DFT results

bare W(110), reaction [CH2O]* + Hf(NMe2)4 → NMe2* + [CH2O]Hf(NMe2)3* (Hf(NMe2)4 = tetrakis(dimethylamido)hafnium) at a full inhibitor layer of trimethoxy(propyl)silane (bound by Si(nPr)(OMe)3 → SiC5H13O2* + CH2O* + ½ H2; 2.0 per nm²), 1.48 nm² cell; optB88-vdW//r2SCAN+rVV10 (remark: not checked against measurements); reaction energy to the adsorbed products, relative to the separated reactants: 0.71 eV
zinc blende InP (F-43m, #216), substitutional lithium on the indium site (Li_In); DD-RSH-CAM (remark: a further charge may be stable); highest stable defect charge state: 0.00 e; lowest stable charge state: -2 e
amorphous SiO2 surface with an OH density of 4.1 nm⁻², reaction [CH3O3S]* + Hf(NMe2)4 → NMe2* + [CH3O3S]Hf(NMe2)3 (Hf(NMe2)4 = tetrakis(dimethylamido)hafnium) at a full inhibitor layer of methanesulfonic acid (bound by MeSO3H + OH* → CH3SO3* + H2O; 3.4 per nm²), 1.45 nm² of surface per supercell; optB88-vdW//r2SCAN+rVV10 (remark: not checked against measurements; one patch of a glass that a learned potential made; the separated products may be too high; the slab has a lower form); overall reaction energy, separated reactants to separated products: -0.53 eV
Bi/GaSe monolayer with one upper-face Se monovacancy (one Bi atom, no substrate); r2SCAN+rVV10 (remark: not checked against measurements; may not be converged); penetration barrier from above, relative to the landing site: 3.93 eV; energy barrier for penetration through the sheet from below, measured from the landing site: 1.30 eV
gas-phase dissociation WCp2H2⁺ → WCp2H⁺ + H; ωB97M-V//ωB97X-D3(BJ) (remark: not checked against measurements); dissociation energy D_0: 2.90 eV
Cl substituting for Al at the Σ5 (210)[001] symmetric tilt grain boundary in NiAl with the CsCl structure, 1 solute atom per 0.73 nm²; RPBE (remark: not checked against measurements; a lower, rearranged form isn't counted); solute-induced change in the work of separation per solute atom in the Rice-Wang model, lowest-energy site on either fracture surface (negative = embrittling): -3.29 eV
wurtzite-type GaN with strontium substituted on 12.5% and germanium on 12.5% of the cation sites, fully relaxed Ga36Sr6Ge6N48 supercell, one special quasi-random structure; DFT (LDA) (remark: not checked against measurements); piezoelectrically stiffened longitudinal sound velocity along the c axis: 7.16 km s⁻¹
gas-phase dissociation ZrCl2(NMe2)2⁻ → ZrCl2(NMe2)⁻ + NMe2; ωB97M-V//ωB97X-D3(BJ) (remark: not checked against measurements); dissociation energy D_0: 3.50 eV
reaction Ru(dmbd)* → Ru* + dmbd* on Al-terminated RuAl(100), dmbd: 2,3-dimethylbutadiene; RPBE//rev-vdW-DF2 (remark: DFT didn't follow the whole path); Ea from the adsorbed reactant: 1.52 eV
N on O's site in amorphous In-Ga-Zn oxide (In:Ga:Zn = 1:4:1), at an O site originally bonded to Ga at 1.85 Å, Ga at 1.90 Å, Ga at 2.13 Å, Zn at 2.20 Å; DFT-HSE06 (remark: a learned potential made the glass; not checked against measurements, and a related check on crystals missed; one site in one model; includes a lasting rearrangement of the glass); (1−/1+) level relative to the valence band maximum: 2.02 eV
cubic CdS (F-43m, #216), substitutional arsenic on the sulfur site (As_S); DFT-HSE06 (remark: not checked against measurements); emission FWHM at 300 K for electron capture in charge state 0: 0.35 eV
*CH2CC(O)CCHCHC → *CHCC(O)CCHCHC + *H over Ir(111); RPBE//rev-vdW-DF2; Ea from the adsorbed reactant: 0.52 eV
a-InGaZnO4, Ga atom (with a share of the trapped electrons; neighbours O at 1.92, 1.96 and 1.97 Å; nearest metal Zn at 2.46 Å; 2.87 Å from the defect) at an O vacancy holding one H (charge -1; as H on metal; the missing O was bonded to 1 In, 2 Ga and 1 Zn; nearest metals Zn at 1.8 Å, Ga at 2.2 Å, Ga at 2.4 Å, In at 2.5 Å and Ga at 2.9 Å); DFT-r2SCAN (remark: a learned potential made the glass; it may ionize in a larger cell; metals trap two of the electrons, and in HSE06 such forms are almost never as stable as charge +1; includes a lasting rearrangement of the glass); change in atomic-sphere s occupancy Δns (same atom, with the defect minus without): 0.15
gas-phase dissociative ionization e⁻ + Ru(Me-amd)2 → Ru(Me-amd)⁺ + Me-amd + 2 e⁻, Me-amd: N,N'-dimethylacetamidinato; B2GP-PLYP-D3(BJ)//ωB97X-D3(BJ) (remark: not checked against measurements); 0 K thermochemical threshold energy: 10.41 eV
β-Si3N4(0001) slab terminated by 6.0 NH2 and 6.0 NH per square nanometer of surface, C atom (in C2H6Al; bonded to 3 H and Al; one of 2 alike) of the adsorbed product of the step N-H* + AlMe3 → N-AlMe2* + CH4, θ = 0.67 nm⁻²; PBEsol ΔSCF on r2SCAN+rVV10 geometries (remark: its lab check passed, but had no case like this; the product may have lower forms); C 1s core-electron binding energy (CEBE) from the adsorbate-free substrate's vacuum level on a scale anchored to one measured line: 286.94 eV
amorphous In-Ga-Zn-O (In:Ga:Zn = 3:1:2), O atom (neighbours Zn at 1.91 Å (which has 4 O), Zn at 1.96 Å (4 O), In at 2.21 Å (6 O), In at 2.37 Å (6 O)), pristine, quenched model 2, 1 eV broadening, energies calibrated against the measured ZnO peak; r2SCAN with a full core hole (remark: not checked against measurements; a learned potential made the glass); O K-edge XANES peak height (absolute cross section, peak 1 of 3): 1.12 Mb; X-ray absorption cross-section σ at the 2nd of 3 O K-edge peaks: 1.04 Mb; O K-edge absorption cross section at the 3rd of 3 peaks: 0.46 Mb
CH3C dissociation into CH3 and atomic C on the Al-terminated (001) surface of θ-CuAl2; rev-vdW-DF2 (remark: not checked against measurements); ΔE_rxn (species adsorbed separately): 0.62 eV
gaseous Hf2(C6H15NSi)2(NMe2)4 (C6H15NSi has SMILES CC(C)(C)[Si](C)(C)[N-2]), from the crystal with space group P21/c, 2 formula units per primitive cell; rev-vdW-DF2; μ: 0.00 D; mean r(Hf–N): 2.047 Å; mean bridged Hf-Hf distance: 3.045 Å
dissociative attachment of a free electron to CCl2Br (gas phase, products CClBr⁻ and Cl); PBE0-D3(BJ)//ωB97X-D3(BJ) (remark: not checked against measurements); 0 K thermochemical threshold energy: 1.28 eV
ligand-exchange equilibrium [Si(OH)4] + HF ⇌ [SiF(OH)3] + H2O in water; ωB97M-V/C-PCM//B3LYP-D4 with no outer waters (remark: not checked against measurements, and ωB97M-V/SMD's mean absolute error on binding constants is 8.1 log units); log Keq at 25 °C: 6.2
H segregant at the N-terminated Mo(110)/TiN(111) coincidence interface, energetically preferred interstitial site, solute coverage of one atom per 0.98 nm², surface unit cells matched 14:13, relative rotation 0.8°, 0.2% and -2.7% strain on TiN; DFT-r2SCAN (remark: not checked against measurements; an idealized interface, with no sites tried inside the TiN); solute segregation energy, referenced to an interstitial site in bulk Mo (negative values favour segregation): -0.75 eV
reaction Ru(EtCp)(dmpd)* + O* → Ru(dmpd)* + cyclo[C(CH2CH3)(O)CHCHCHCH]* on Ru(0001) precovered with 5.0 O per nm², 1.59 nm² cell, dmpd: 2,4-dimethylpentadienyl; harmonic transition-state theory on optB88-vdW//rev-vdW-DF2 (remark: the same calculation in rev-vdW-DF2 missed its lab check on clean surfaces' barriers; a lower path, on which other bonds change too, may exist; DFT didn't follow the whole path; may be too fast, as any rise to the separated fragments isn't counted); log10(kf/s⁻¹) at 200 °C, per site at unit coverages: -6.8; log10(kf/s⁻¹) at 300 °C, per site at unit coverages: -3.3; log10(kf/s⁻¹) at 400 °C, per site at unit coverages: -0.9
zinc blende InSb (F-43m, #216), iron interstitial (Fe_i), chemical potentials referenced to the elemental phases; rev-vdW-DF2 with HSE06 band edges (remark: an unsure finite-size correction; a lower state may be missing; not checked against measurements); defect formation energy with EF halfway between the VBM and CBM: 2.08 eV; stable charge state q at midgap EF: 2 e
suspended 2-cation-layer-thick membrane cut parallel to the (010) plane of polar orthorhombic HfO2 (Pmn2_1), Miller indices referred to a 3.4 × 5.1 × 3.8 Å cell, clean surface; one-shot HSE06 on r2SCAN+rVV10 orbitals and geometries (remark: not checked against measurements; the k-mesh can miss a band edge); ionisation energy I (mean of top and bottom faces): 9.03 eV; electron affinity χ (two-surface average): 2.61 eV; theoretical band-gap energy (counting any surface states): 6.42 eV